First-principles data

compound & symmetry & functional & n(Ir 5d) per atom summed over filled states & centroid of the occupied Ir 5d PDOS (E$_{F}$ = 0) [eV] & n(Ge 4s) per atom summed over filled states & centroid of the occupied Ge 4s PDOS (E$_{F}$ = 0) [eV] & n(Ge 4p) per atom summed over filled states & centroid of the occupied Ge 4p PDOS (E$_{F}$ = 0) [eV] \\
\hline
Ge$_{3}$Ir$_{4}$La$_{2}$Ti & P$\bar{4}$m2, #115 & r2SCAN & 8.0 & -3.05 & 1.4 & -9.54 & 2.9 & -3.94 \\